crystal	system	functional	shortest Ge(adsorbate)-Ru(surface) bond length [Å]
GeCl4 on an initially clean (110) surface of RuAl	coverage 1.00 per nm², reacted: split into GeCl (on Ru) and 3 × Cl (on Al and Ru), 3 Ge-Cl bonds opened	rev-vdW-DF2	2.33